Simulation summary

Within GGA-PBEsol, the (100) facet of BAl$_2$As$_2$Sb (space group Imm2, no. 44) (3.9 Å thin film) is found to have an ionization energy of 5.41 eV.
Within optB86b-vdW, the (100) facet of AlSc$_4$N$_5$ (space group C2/m, no. 12) (13.5 Å thin film) (remark: doubtful: it includes the strain energy of another functional's geometry) is found to have a surface formation energy of 3.81 J/m².
The (110) facet of GeNiSi (space group F$\bar{4}$3m, no. 216) (4.0 Å thin film) was studied in GGA-PBEsol, where its E$_{vac}$ − E$_F$ equals 4.65 eV.
Within GGA-PBEsol, Ru$_9$NbTa$_2$ (space group Cmmm, no. 65) is found to have an E$_{form}$ of -0.16 eV per atom.